{"formula": "clean Ir(111) surface", "case": "surface Ir atom (bonded to 9 Ir, and to 2 C of the adsorbate; level with the adsorbate-free surface's top heavy atom; one of 3 alike) beside reacted Ru(EtCp)2 (split into C14H17Ru (on Ir) and H (on Ir)), adsorbate coverage of 0.98 per nm²", "xc": "RPBE ΔSCF on r2SCAN+rVV10 geometries", "remark": "its lab check passed, but had no case like this; other products may be lower", "Ir 4f7/2 BE (vs. EF, one-point calibration to experiment) [eV]": 60.64, "Ir 4f7/2 CLS relative to the substrate component [eV]": -0.16}